DFT results

AuSn₄Sb₂ (gold tin antimonide) [C2/m] was studied in r2SCAN+rVV10, where its minimum gold–tin bond distance d_min equals 2.66 Å and its minimum tin–antimony bond distance d_min equals 2.86 Å.

Within r2SCAN meta-GGA, YMg₆Zr intermetallic [P-6m2] is found to have a minimum magnesium–zirconium bond distance d_min of 3.15 Å, a closest Mg–Mg contact distance of 3.16 Å and a minimum yttrium–magnesium bond distance d_min of 3.20 Å.